Calculated properties

Compound	Space group	Functional	Result
rhombohedral La3MgCo8	#160	r2SCAN meta-GGA	D(EF) 0.62 per eV per atom
monoclinic Ni3Nb(PO4)4	#6	HSE06 hybrid DFT	calculated VBM–CBM gap 0.15 eV
Pd9AlSn2	P4/mmm	r2SCAN meta-GGA	Sn 5p orbital occupancy per atom 2.4; DOS-weighted average of E − EF over occupied Sn 5p states -4.20 eV
monoclinic MgIrSn3	#12	r2SCAN meta-GGA	free-carrier plasma frequency 3.24 eV; RMS Fermi velocity 5.41 ×10⁵ m/s; product of resistivity and mean free path 27.3 ×10⁻¹⁶ Ω m²; ħω_p,min 2.91 eV; plasma frequency along the direction where it is highest 3.56 eV; product of bulk resistivity and mean free path (ρ0λ) along the optimal axis 21.7 ×10⁻¹⁶ Ω m²
monoclinic RbNa3Ga4Se6	#12	HSE06 hybrid DFT	calculated VBM–CBM gap 2.09 eV
Rb2NpF6	Cmcm	r2SCAN meta-GGA	modulus of the Np atomic spin moment with SO coupling 2.43 Bohr magnetons
trigonal YCo2ZnGe2	#164	r2SCAN meta-GGA	mean Bader basin volume V_Bader of Y 15.7 Å3; mean Bader basin volume V_Bader of Co 13.5 Å3; mean Bader basin volume V_Bader of Zn 11.2 Å3; mean Bader basin volume V_Bader of Ge 19.6 Å3
tetragonal Nb3S	#121	r2SCAN meta-GGA	bare conduction-electron plasma energy Ep 2.20 eV; lowest of the three principal unscreened plasma energies 1.86 eV; lowest plasmon energy 22.10 eV; −Re(ε)/Im(ε) at a wavelength of 633 nm 0.03; absorptance averaged over the solar spectrum in the opaque limit 37 %; visible transmittance T_vis at a film thickness of 10 nm 14 %